{"compound": "B2 HfCo (110) surface", "system": "slab thickness = 8.9 Å", "method": "GGA-PBE", "remark": "doubtful", "spin polarization near EF [%]": 12.90}
{"compound": "tetrataenite (NiFe)", "system": "(110)-oriented surface, slab thickness = 10.5 Å", "method": "LDA", "remark": "doubtful", "spin polarization near EF [%]": -40.61}
{"compound": "cubic Hf3TiN4", "space_group": "Pm-3m", "system": "vanadium-for-Ti substitution, on 1 of 4 sublattice sites", "method": "GGA-PBE", "spin polarization near EF [%]": 2.18}
{"compound": "tetragonal HfZrCrN3 (110) surface", "space_group": "I4mm", "system": "slab thickness = 6.7 Å", "method": "GGA-PBE", "remark": "doubtful", "spin polarization near EF [%]": 25.44}
{"compound": "cubic TiCo2Mn", "space_group": "Fm-3m", "system": "neutral Co-on-Mn antisite, 32 atoms/cell", "method": "LDA", "spin polarization near EF [%]": -2.36, "maximum atom-resolved spin moment [μB]": 2.799}
{"compound": "Ni3Ga", "system": "thin (111)-oriented layer, thickness t ≈ 8 Å", "method": "GGA-PBEsol", "spin polarization near EF [%]": -38.44, "maximum atom-resolved spin moment [μB]": 0.279}
{"compound": "NiAg", "space_group": "P-6m2", "system": "(11-20) surface, 8.1 Å film", "method": "GGA-PBEsol", "spin polarization near EF [%]": -60.52, "maximum atom-resolved spin moment [μB]": 0.465}
{"compound": "Ti2Cl3Br3", "space_group": "Pm", "method": "PBE+D3(BJ)", "remark": "doubtful", "spin polarization near EF [%]": 30.30}